Calculated properties

formula, system, theory, remark, result
a-SiO2 with an OH site density of 4.1 sites/nm², "reaction [C11H19O2]* + MoCl5 → Cl* + [C11H19O2]MoCl4* at a full inhibitor layer of 2,2,6,6-tetramethyl-3,5-heptanedione (enol) (bound by Hthd + OH* → C11H19O2* + H2O; 1.4 per nm²), less one molecule per cell,, supercell area 1.45 nm², p_gas = 10 Pa", transition-state theory on HSE06-D3(BJ)//r2SCAN+rVV10, "not checked against measurements; from a constrained structure, not a true saddle; one patch of a glass that a learned potential made; the final products' energy is unknown; the slab has a lower form; with estimated vibrations", "log10(r_net / s⁻¹) per site at 250 °C, competing reactions neglected -30.7; log10(r_net / s⁻¹) per site at 400 °C, competing reactions neglected -24.0; log10(r_net / s⁻¹) per site at 550 °C, competing reactions neglected -19.7"
"amorphous Si3N4 with 4.3 NH2 and 4.3 NH per nm², carrying the product of N-H* + WF6 → N-WF5* + HF", "reaction WF5* + H2 → WHF4* + HF, 1.16 nm² cell, gas at 10 Pa", transition-state theory on r2SCAN+rVV10, not checked against measurements; its edge-sharing tetrahedra may be unusually reactive; one patch of a glass that a learned potential made; the adsorbed product is no minimum; the precursor's own reaction is doubtful; the products lie above the transition state; the slab has a lower form, "log10(r_net / s⁻¹) per site at 150 °C, competing reactions neglected -14.2; log10(r_net / s⁻¹) per site at 250 °C, competing reactions neglected -10.4; log10(r_net / s⁻¹) per site at 350 °C, competing reactions neglected -7.9; log10(r_net / s⁻¹) per site at 450 °C, competing reactions neglected -6.1"
a-Al2O3 with an OH site density of 7.2 sites/nm², "reaction Mo(CO)6 → Mo(CO)5* + CO at a full inhibitor layer of butylphosphonic acid (bound by BuPO3H2 + OH* → PC4H10O3* + H2O; 5.4 per nm²), less one molecule per cell,, supercell area 1.11 nm², p_gas = 10 Pa", transition-state theory on HSE06-D3(BJ)//r2SCAN+rVV10, "not checked against measurements; from a constrained structure, not a true saddle; one patch of a glass that a learned potential made; the final products' energy is unknown; the reference layer relaxed to a lower form; the slab has a lower form; with estimated vibrations", "log10(r_net / s⁻¹) per site at 150 °C, competing reactions neglected -57.0; log10(r_net / s⁻¹) per site at 250 °C, competing reactions neglected -46.2; log10(r_net / s⁻¹) per site at 350 °C, competing reactions neglected -38.8"
bare TiN(100), "reaction C6H9* + H2 → hexyne + H* at a full inhibitor layer of 3-hexyne (bound by hexyne → C6H9* + ½ H2; 2.8 per nm²), 1.78 nm² cell, gas at 10 Pa", transition-state theory on optB88-vdW//r2SCAN+rVV10, r2SCAN+rVV10 missed its lab check on layers' densities and losses; the loss may only thin the layer, "log10(r_net / s⁻¹) per site at 150 °C, competing reactions neglected -3.6; log10(r_net / s⁻¹) per site at 250 °C, competing reactions neglected -2.3; log10(r_net / s⁻¹) per site at 350 °C, competing reactions neglected -1.6; log10(r_net / s⁻¹) per site at 450 °C, competing reactions neglected -1.0"
amorphous TiO2 with 4.1 OH per nm², "reaction O-H* + Mo(MeCp)(CO)2(NO) → O-Mo(CO)2(NO)* + MeCpH (Mo(MeCp)(CO)2(NO) = dicarbonyl(methylcyclopentadienyl)(nitrosyl)molybdenum), 1.46 nm² cell, gas at 10 Pa", transition-state theory on rev-vdW-DF2//r2SCAN+rVV10, this method missed its lab check on sticking probabilities; one patch of a glass that a learned potential made, "log10(r_net / s⁻¹) per site at 150 °C, competing reactions neglected -4.5; log10(r_net / s⁻¹) per site at 250 °C, competing reactions neglected -3.5; log10(r_net / s⁻¹) per site at 350 °C, competing reactions neglected -3.1; log10(r_net / s⁻¹) per site at 450 °C, competing reactions neglected -2.8"
"amorphous MoO3 slab with a surface OH density of 4.1 per nm², modeling the native oxide on molybdenum", "reaction [C2H3O2]* + Ru(tmm)(CO)3 → [C2H3O2]Ru(tmm)(CO)2* + CO (Ru(tmm)(CO)3 = tricarbonyl(trimethylenemethane)ruthenium) at a full inhibitor layer of acetic acid (bound by AcOH + OH* → C2H3O2* + H2O; 4.1 per nm²), supercell area 1.46 nm², p_gas = 10 Pa", transition-state theory on optB88-vdW//r2SCAN+rVV10, "not checked against measurements; a structure isn't fully relaxed; from a constrained structure, not a true saddle; one patch of a glass that a learned potential made; the reference layer relaxed to a lower form; with estimated vibrations", "log10(r_net / s⁻¹) per site at 150 °C, competing reactions neglected -13.9; log10(r_net / s⁻¹) per site at 250 °C, competing reactions neglected -11.4; log10(r_net / s⁻¹) per site at 350 °C, competing reactions neglected -9.6"
bare (110) face of tungsten, "reaction MoCl5 → MoCl4* + Cl* at a full inhibitor layer of 1-hexene (bound by BuCHCH2 → C6H11* + ½ H2; 3.4 per nm²), supercell area 1.48 nm², p_gas = 10 Pa", transition-state theory on optB88-vdW//r2SCAN+rVV10, "not checked against measurements; from a constrained structure, not a true saddle; other bonds change too; the adsorbed precursor is ionized, so this holds only at about one per cell; the inhibitors move aside, over an unknown barrier; the rate leaves out the wait in a deeper state, so may be far too fast; the top may be a constrained point on the way into the layer; with estimated vibrations", "log10(r_net / s⁻¹) per site at 250 °C, competing reactions neglected 3.2; log10(r_net / s⁻¹) per site at 400 °C, competing reactions neglected 4.1; log10(r_net / s⁻¹) per site at 550 °C, competing reactions neglected 4.0"
a-Ta2O5 with an OH site density of 4.7 sites/nm², "reaction O-H* + MoCl5 → O-MoCl4* + HCl at a full inhibitor layer of (dimethylamino)trimethylsilane (bound by SiMe3(NMe2) + H* → SiC3H9* + C2H7N; 3.9 per nm²), less one molecule per cell,, supercell area 1.27 nm², p_gas = 10 Pa", transition-state theory on HSE06-D3(BJ)//r2SCAN+rVV10, "not checked against measurements; a product has no bond to the surface, and might desorb; a surface atom is drawn up, over an unknown barrier; from a constrained structure, not a true saddle; one patch of a glass that a learned potential made; the slab has a lower form; the true top may be higher; with estimated vibrations", "log10(r_net / s⁻¹) per site at 250 °C, competing reactions neglected -8.9; log10(r_net / s⁻¹) per site at 400 °C, competing reactions neglected -7.0; log10(r_net / s⁻¹) per site at 550 °C, competing reactions neglected -5.8"